* amorphous SiO2 with 4.1 OH per nm², band of the Si-O stretch of OH bonded to Si (the lower in wavenumber of 2 such; one mode per cell) at the reacting site after the step O-H* + O-MoOCl3* → (O)2MoOCl2* + HCl (earlier: MoOCl4 binds at O-H and loses Cl as HCl), 1.5 nm² cell: r²SCAN+rVV10 (remark: one small patch, and a learned potential made the glass; the product may have lower forms) average bond length for the stretching mode 1.628 Å, longitudinal Cartesian force constant between the bonded atoms 25.9 eV/Å²
* β-phase Si3N4 (0001) surface with areal densities of 6.0 NH2/nm² and 6.0 NH/nm², band of the C-H stretch of CH bonded to two C and Ru (4 modes per cell) at the reacting site after the step N-H* + Ru(EtCp)(dmpd) → N-Ru(EtCp)* + Hdmpd (dmpd = 2,4-dimethylpentadienyl), 1.5 nm² supercell: r²SCAN+rVV10 (remark: the product may have lower forms) average bond length for the stretching mode 1.082 Å, longitudinal Cartesian force constant between the bonded atoms 33.3 eV/Å²
* otherwise hydrogen-terminated Si(110) surface, band of the symmetric Ge-H stretch of GeH3 bonded to Ge (mixed with the symmetric Ge-H stretch of GeH3 bonded to Si; one mode per cell) at the reacting site after the step Ge2H6(g) → GeH3* + GeH3* (at two bonded surface atoms (bare Si and bare Ge)), 1.3 nm² supercell: GGA-PBEsol (remark: the product may have lower forms) average bond length for the stretching mode 1.539 Å
* clean Ge(100)-p(2×2) with buckled dimers, band of the Ge-N stretch of N bonded to two C and Ge (one mode per cell) at the reacting site after the step SiMe3(NMe2) → SiMe3* + NMe2*, 1.3 nm² supercell: rev-vdW-DF2 (remark: the product may have lower forms) average bond length for the stretching mode 1.889 Å